Heusler LiAg₂In by r²SCAN + Boltzmann transport with electron-phonon scattering (remark: this method missed its lab check on Hall coefficients for a constant mean free path) -> ordinary Hall coefficient R0 in the weak-field limit at 295 K (negative for electron-like carriers) 0.598 ×10⁻¹⁰ m³/C, Hall mobility limited by electron-phonon scattering at T = 295 K 8.1 cm² V⁻¹ s⁻¹
Pd13Tl9 [P-3m1], r2SCAN structure by LAK + Boltzmann transport with a constant mean free path (remark: the same calculation in r2SCAN missed its lab check; a component's sign depends on the scattering that is assumed) -> weak-field ordinary Hall coefficient at 295 K with the magnetic field along the a axis -9.62 ×10⁻¹⁰ m³/C, low-field ordinary Hall coefficient RH at 295 K for B ∥ c 0.359 ×10⁻¹⁰ m³/C, directionally averaged low-field Hall coefficient R0 at T = 295 K -6.29 ×10⁻¹⁰ m³/C
B19 WIr, c > a > b by RPBE + Boltzmann transport with electron-phonon scattering (remark: the same calculation in r2SCAN missed its lab check on Hall coefficients for a constant mean free path) -> weak-field ordinary Hall coefficient at 295 K with the magnetic field along the a axis 3.00 ×10⁻¹⁰ m³/C, ordinary low-field Hall coefficient RH for B ∥ b at 295 K (negative for electrons) 3.75 ×10⁻¹⁰ m³/C, low-field ordinary Hall coefficient RH at 295 K for B ∥ c 2.22 ×10⁻¹⁰ m³/C, directionally averaged low-field Hall coefficient R0 at T = 295 K 2.99 ×10⁻¹⁰ m³/C, μ_Hall (295 K, e-ph scattering only, from direction-averaged quantities) 25 cm² V⁻¹ s⁻¹
ε-tantalum nitride [P6̄2m], relaxed using the r2SCAN functional by HSE06 + Boltzmann transport with a constant relaxation time (remark: the same calculation in r2SCAN missed its lab check on Hall coefficients for a constant mean free path; the mean Hall coefficient's sign depends on the scattering that is assumed) -> weak-field ordinary Hall coefficient at 295 K with the magnetic field along the a axis 6.07 ×10⁻¹⁰ m³/C, low-field ordinary Hall coefficient RH at 295 K for B ∥ c -3.02 ×10⁻¹⁰ m³/C, directionally averaged low-field Hall coefficient R0 at T = 295 K 3.04 ×10⁻¹⁰ m³/C
Sr2N [R-3m], r2SCAN structure by r²SCAN+SOC + Boltzmann transport with a constant mean free path (remark: the same calculation in r2SCAN missed its lab check; without dispersion, so weakly bound layers or chains may lie too far apart; so anisotropic that a polycrystal's value can lie far from the mean) -> weak-field ordinary Hall coefficient at 295 K with the magnetic field along the a axis -3.21 ×10⁻¹⁰ m³/C, low-field ordinary Hall coefficient RH at 295 K for B ∥ c -5.42 ×10⁻¹⁰ m³/C, directionally averaged low-field Hall coefficient R0 at T = 295 K -3.95 ×10⁻¹⁰ m³/C
LaGa6 [P4/nbm], r2SCAN structure by LAK + Boltzmann transport with a constant relaxation time (remark: the same calculation in r2SCAN missed its lab check on Hall coefficients for a constant mean free path; so anisotropic that a polycrystal's value can lie far from the mean) -> weak-field ordinary Hall coefficient at 295 K with the magnetic field along the a axis -11.2 ×10⁻¹⁰ m³/C, low-field ordinary Hall coefficient RH at 295 K for B ∥ c -3.58 ×10⁻¹⁰ m³/C, directionally averaged low-field Hall coefficient R0 at T = 295 K -8.65 ×10⁻¹⁰ m³/C
D024 HfPd₃, relaxed using the r2SCAN functional by r²SCAN + Boltzmann transport with a constant relaxation time (remark: this method missed its lab check on Hall coefficients for a constant mean free path; a component's sign depends on the scattering that is assumed) -> weak-field ordinary Hall coefficient at 295 K with the magnetic field along the a axis 8.36 ×10⁻¹⁰ m³/C, low-field ordinary Hall coefficient RH at 295 K for B ∥ c 29.1 ×10⁻¹⁰ m³/C, directionally averaged low-field Hall coefficient R0 at T = 295 K 15.3 ×10⁻¹⁰ m³/C
Li4La3Ge4 [Immm], r2SCAN structure, axes a < b < c by HSE06 + Boltzmann transport with a constant mean free path (remark: the same calculation in r2SCAN missed its lab check; so anisotropic that a polycrystal's value can lie far from the mean) -> weak-field ordinary Hall coefficient at 295 K with the magnetic field along the a axis -6.99 ×10⁻¹⁰ m³/C, ordinary low-field Hall coefficient RH for B ∥ b at 295 K (negative for electrons) 14.1 ×10⁻¹⁰ m³/C, low-field ordinary Hall coefficient RH at 295 K for B ∥ c 15.5 ×10⁻¹⁰ m³/C, directionally averaged low-field Hall coefficient R0 at T = 295 K 7.55 ×10⁻¹⁰ m³/C
LuRe2 [P63/mmc], r2SCAN structure by r²SCAN + Boltzmann transport with a constant relaxation time (remark: this method missed its lab check on Hall coefficients for a constant mean free path; the mean Hall coefficient's sign depends on the scattering that is assumed) -> weak-field ordinary Hall coefficient at 295 K with the magnetic field along the a axis 0.064 ×10⁻¹⁰ m³/C, low-field ordinary Hall coefficient RH at 295 K for B ∥ c 6.26 ×10⁻¹⁰ m³/C, directionally averaged low-field Hall coefficient R0 at T = 295 K 2.13 ×10⁻¹⁰ m³/C
cubic Ca₃Ir₄Si₄ [I4̄3m], relaxed using the r2SCAN functional by PBEsol + Boltzmann transport with a constant mean free path (remark: the same calculation in r2SCAN missed its lab check) -> ordinary Hall coefficient R0 in the weak-field limit at 295 K (negative for electron-like carriers) -1.90 ×10⁻¹⁰ m³/C
Pd3Pb2Te2 [Pmmn], r2SCAN structure, axes a < c < b by HSE06 + Boltzmann transport with a constant mean free path (remark: the same calculation in r2SCAN missed its lab check) -> weak-field ordinary Hall coefficient at 295 K with the magnetic field along the a axis 1.76 ×10⁻¹⁰ m³/C, ordinary low-field Hall coefficient RH for B ∥ b at 295 K (negative for electrons) -6.42 ×10⁻¹⁰ m³/C, low-field ordinary Hall coefficient RH at 295 K for B ∥ c -8.17 ×10⁻¹⁰ m³/C, directionally averaged low-field Hall coefficient R0 at T = 295 K -4.27 ×10⁻¹⁰ m³/C
Lu6Ni2Ga [Immm], r2SCAN structure, axes a < b < c by PBEsol + Boltzmann transport with a constant mean free path (remark: the same calculation in r2SCAN missed its lab check; a component's sign depends on the scattering that is assumed) -> weak-field ordinary Hall coefficient at 295 K with the magnetic field along the a axis -3.21 ×10⁻¹⁰ m³/C, ordinary low-field Hall coefficient RH for B ∥ b at 295 K (negative for electrons) 11.2 ×10⁻¹⁰ m³/C, low-field ordinary Hall coefficient RH at 295 K for B ∥ c 1.11 ×10⁻¹⁰ m³/C, directionally averaged low-field Hall coefficient R0 at T = 295 K 3.03 ×10⁻¹⁰ m³/C
TaIrSi [Pnma], r2SCAN structure, axes b < a < c by r²SCAN + Boltzmann transport with a constant relaxation time (remark: this method missed its lab check on Hall coefficients for a constant mean free path; a component's sign depends on the scattering that is assumed) -> weak-field ordinary Hall coefficient at 295 K with the magnetic field along the a axis -5.39 ×10⁻¹⁰ m³/C, ordinary low-field Hall coefficient RH for B ∥ b at 295 K (negative for electrons) -0.999 ×10⁻¹⁰ m³/C, low-field ordinary Hall coefficient RH at 295 K for B ∥ c -19.3 ×10⁻¹⁰ m³/C, directionally averaged low-field Hall coefficient R0 at T = 295 K -8.57 ×10⁻¹⁰ m³/C
Y3Ag3Ga8 [Immm], r2SCAN structure, axes a < b < c by HSE06 + Boltzmann transport with a constant mean free path (remark: the same calculation in r2SCAN missed its lab check) -> weak-field ordinary Hall coefficient at 295 K with the magnetic field along the a axis -19.8 ×10⁻¹⁰ m³/C, ordinary low-field Hall coefficient RH for B ∥ b at 295 K (negative for electrons) -10.2 ×10⁻¹⁰ m³/C, low-field ordinary Hall coefficient RH at 295 K for B ∥ c -9.28 ×10⁻¹⁰ m³/C, directionally averaged low-field Hall coefficient R0 at T = 295 K -13.1 ×10⁻¹⁰ m³/C
hexagonal Zr₅Sb₃Se [P6₃/mcm], relaxed using the r2SCAN functional by r²SCAN+SOC + Boltzmann transport with a constant mean free path (remark: the same calculation in r2SCAN missed its lab check) -> weak-field ordinary Hall coefficient at 295 K with the magnetic field along the a axis -0.007 ×10⁻¹⁰ m³/C, low-field ordinary Hall coefficient RH at 295 K for B ∥ c 6.65 ×10⁻¹⁰ m³/C, directionally averaged low-field Hall coefficient R0 at T = 295 K 2.21 ×10⁻¹⁰ m³/C
YRuGa3 [Pm-3m], r2SCAN structure by r²SCAN+SOC + Boltzmann transport with a constant relaxation time (remark: the same calculation in r2SCAN missed its lab check on Hall coefficients for a constant mean free path; the mean Hall coefficient's sign depends on the scattering that is assumed) -> ordinary Hall coefficient R0 in the weak-field limit at 295 K (negative for electron-like carriers) -1.20 ×10⁻¹⁰ m³/C